r2SCAN+SOC run on monoclinic BiCuO2 (space group C2/m, no. 12) (remark: The undoped crystal's own electrons and holes change the coefficient by 10 μV/K or more up to 10¹⁹ per cm³ at 900 K, and the second set's often at heavier doping and lower temperature too. Those values, of which some even have their sign reversed, hang on the gap, and on giving electrons and holes the same relaxation time. r2SCAN usually makes a gap too narrow. HSE06 gives these bands a gap of 1.86 eV) finished: 600 K thermoelectric power (TEP) without doping = -651 μV K⁻¹, 900 K thermoelectric power (TEP) without doping = -454 μV K⁻¹
r2SCAN+rVV10 run on monoclinic K3Ca2UTe6 (space group C2/m, no. 12) finished: K-projected mean phonon frequency = 112 cm^-1, Ca-projected mean phonon frequency = 159 cm^-1, U-projected mean phonon frequency = 100 cm^-1, Te-projected mean phonon frequency = 89 cm^-1
r2SCAN+SOC run on monoclinic Ca4Nb2O9 (space group P2_1/c, no. 14), holes (remark: The holes are so heavy that they may hop rather than move in bands, which the calculation assumes) finished: Seebeck coefficient α for a doping density of 1e+18/cm³ at 300 K = 745 μV K⁻¹, Seebeck coefficient α for a doping density of 1e+19/cm³ at 300 K = 547 μV K⁻¹, Seebeck coefficient α for a doping density of 1e+20/cm³ at 300 K = 349 μV K⁻¹, Seebeck coefficient α for a doping density of 1e+21/cm³ at 300 K = 154 μV K⁻¹
DFT (r2SCAN) run on WRu7 (space group P-6m2) finished: elastic compliance sum S11 + S12 at 0 K = 1.48 1/TPa, elastic compliance S13 at 0 K = -0.42 1/TPa, elastic compliance S33 at 0 K = 1.76 1/TPa
DFT (r2SCAN) run on orthorhombic Al2Se2S (space group Imm2, no. 44) finished: refractive index for polarisation parallel to the a-axis = 2.279, index of refraction for b-polarized light = 2.252, refractive index for light polarized along the c axis = 2.232
DFT (r2SCAN) run on SrCuCr2O8 (space group P-1), at 300 K finished: 50% quantile of the κL-weighted phonon frequency distribution = 60 cm^-1, 90% quantile of the κL-weighted phonon frequency distribution = 358 cm^-1
r2SCAN+SOC run on rhombohedral TlPrTe2 (space group R-3m, no. 166), electrons (remark: The undoped crystal's own electrons and holes change the coefficient by 10 μV/K or more up to 10¹⁸ per cm³ at 600 K and up to 10¹⁹ at 900 K, and the second set's often at heavier doping and lower temperature too. Those values hang on the gap, and on giving electrons and holes the same relaxation time. r2SCAN usually makes a gap too narrow. In the DFT code and without spin-orbit coupling, HSE06 gives these bands a gap of 0.95 eV) finished: Seebeck coefficient α for a doping density of 1e+18/cm³ at 600 K = -657 μV K⁻¹, Seebeck coefficient α for a doping density of 1e+19/cm³ at 600 K = -477 μV K⁻¹, Seebeck coefficient α for a doping density of 1e+20/cm³ at 600 K = -282 μV K⁻¹, Seebeck coefficient α for a doping density of 1e+21/cm³ at 600 K = -105 μV K⁻¹
r2SCAN+U run on YCrSeO6 (space group P-31c) finished: vibrational free energy at 50 K = 77 meV per atom, vibrational free energy at 100 K = 76 meV per atom, vibrational free energy at 200 K = 69 meV per atom, vibrational free energy at 298 K = 56 meV per atom, vibrational free energy at 600 K = -17 meV per atom, vibrational free energy at 1000 K = -168 meV per atom
DFT (r2SCAN) run on Sr2AlO4 (space group I4/mmm) finished: Sr-projected mean phonon frequency = 141 cm^-1, Al-projected mean phonon frequency = 356 cm^-1, O-projected mean phonon frequency = 369 cm^-1
DFT (r2SCAN) run on monoclinic Ba2Bi2O5 (space group P2_1/c, no. 14) finished: constant-volume specific heat (Cv, 298 K) = 0.255 J g⁻¹ K⁻¹
hybrid DFT (HSE06) run on cubic CuGaCr4S8 (space group F-43m, no. 216) finished: high-frequency dielectric constant = 8.16, refractive index = 2.86, double refraction = 0.000, sub-bandgap reflectance = 0.232, electronic polarizability = 41.3 Å³ per formula unit
DFT (r2SCAN) run on orthorhombic SrZn2Ti2O7 (space group Imm2, no. 44), for T = 600 K finished: κL = 3.0 W m⁻¹ K⁻¹, isotopically pure lattice thermal conductivity = 3.0 W m⁻¹ K⁻¹, lattice thermal conductivity at a grain size of 100 nm = 2.6 W m⁻¹ K⁻¹, phonon thermal diffusivity = 0.95 mm²/s, volumetric heat capacity at constant volume = 3.17 MJ/(m³ K), heat-capacity-weighted anharmonic phonon linewidth as a percentage of frequency = 6.7
DFT (r2SCAN) run on rhombohedral Y3Mg2Sb3O14 (space group R-3m, no. 166) finished: E_f = -2.71 eV atom⁻¹
r2SCAN+U run on monoclinic YTiSi2O7 (space group C2, no. 5), for T = 300 K finished: κL = 7.1 W m⁻¹ K⁻¹, isotopically pure lattice thermal conductivity = 7.2 W m⁻¹ K⁻¹, lattice thermal conductivity at a grain size of 100 nm = 4.8 W m⁻¹ K⁻¹, phonon thermal diffusivity = 3.1 mm²/s, volumetric heat capacity at constant volume = 2.34 MJ/(m³ K), heat-capacity-weighted anharmonic phonon linewidth as a percentage of frequency = 1.6
DFT (r2SCAN) run on monoclinic Cu2(AsO4)Cl (space group P2_1/m, no. 11), for T = 300 K finished: cubic anharmonicity of the forces at classical thermal amplitudes as a percentage of the harmonic term = 18, Γ_4ph as a percentage of Γ_total for heat-carrying phonons = 15, wave-like tunneling share of κL in percent = 12
HSE06+SOC run on cubic GeF3 (space group Fm-3m, no. 225), electrons finished: Seebeck coefficient α for a doping density of 1e+18/cm³ at 300 K = -528 μV K⁻¹, Seebeck coefficient α for a doping density of 1e+19/cm³ at 300 K = -331 μV K⁻¹, Seebeck coefficient α for a doping density of 1e+20/cm³ at 300 K = -150 μV K⁻¹, Seebeck coefficient α for a doping density of 1e+21/cm³ at 300 K = -40 μV K⁻¹
DFT (r2SCAN) run on trigonal V5S6 (space group P-31c, no. 163) finished: V–S nearest-neighbor distance = 2.43 Å
r2SCAN+rVV10 and r2SCAN run on rhombohedral SnGe7Te8 (space group R3m, no. 160) (remark: signs depend on the cell's orientation) finished: piezoelectric stress coefficient e15 = -2.61 C/m², piezoelectric stress coefficient e22 = 0.60 C/m², piezoelectric stress coefficient e31 = 0.17 C/m², piezoelectric stress coefficient e33 = -1.83 C/m²
DFT (r2SCAN) run on sinhalite (MgAlBO4) finished: B–O nearest-neighbor distance = 1.44 Å, Al–O nearest-neighbor distance = 1.85 Å, Mg–O nearest-neighbor distance = 2.03 Å
r2SCAN+rVV10 run on orthorhombic Cs2Zn3S4 (space group Ibam, no. 72), for T = 300 K finished: intragranular κ_lat along the a axis (grain size 100 nm) = 1.6 W m⁻¹ K⁻¹, intragrain lattice thermal conductivity along b for a grain size of 100 nm = 1.5 W m⁻¹ K⁻¹, intragranular κ_lat along the c axis (grain size 100 nm) = 0.97 W m⁻¹ K⁻¹
DFT (r2SCAN) run on InAsO3 (space group R3m), at 600 K finished: median phonon mean free path for heat conduction = 23 nm, median group speed of heat-conducting phonon modes = 2.4 km s⁻¹, median τ of heat-carrying phonons = 8.8 ps
HSE06+SOC run on Ni3Ti-type HfPd3 finished: equilibrium electron-hole pair density of the undoped crystal at 300 K = 1.3e+21 cm^-3, equilibrium electron-hole pair density of the undoped crystal at 600 K = 1.3e+21 cm^-3, equilibrium electron-hole pair density of the undoped crystal at 900 K = 1.4e+21 cm^-3
r2SCAN+U and HSE06 run on Ti3O5F (space group P-1) finished: high-frequency dielectric constant = 5.16, ionic part of the relative permittivity = 37.4, refractive index = 2.27, double refraction = 0.320, sub-bandgap reflectance = 0.151, electronic polarizability = 13.6 Å³ per formula unit
hybrid DFT (HSE06) run on orthorhombic Rb2UF6 (space group Cmcm, no. 63) finished: high-frequency dielectric constant = 2.24, refractive index = 1.50, double refraction = 0.015, sub-bandgap reflectance = 0.040, electronic polarizability = 11.1 Å³ per formula unit [expt.: Rb2UF6 (phase not stated): refractive index 1.477 (middle principal value)]